DFT results

Crystal & Case & Functional & Remark & Result \\
\hline
N occupying the oxygen site in a-InGaZnO4 cooled from the melt at 3 K/ps & O site, original bond lengths 1.98 Å (Zn) and 2.15, 2.17, 2.19 Å (In) & HSE06 & a learned potential made the glass; not checked against measurements, and a related check on crystals missed; one site in one model & O vacancy filling energy relative to ½N2 (q = 0 empty, q = -1 filled, E_F at the CBM, negative if exothermic) 0.31 eV; O vacancy filling energy relative to ½N2 (q = +2 empty, q = -1 filled, E_F at the CBM, negative if exothermic) 0.90 eV \\
F_O in amorphous In-Ga-Zn-O (In:Ga:Zn = 2:3:1) & in place of an O atom that had two Ga neighbors at 1.84 and 1.87 Å and one In neighbor at 2.07 Å & HSE06 & a learned potential made the glass; not checked against measurements; one site in one model & O vacancy filling energy relative to ½F2 (q = 0 empty, q = +1 filled, E_F at the CBM, negative if exothermic) -3.58 eV; O vacancy filling energy relative to ½F2 (q = +2 empty, q = +1 filled, E_F at the CBM, negative if exothermic) -5.17 eV \\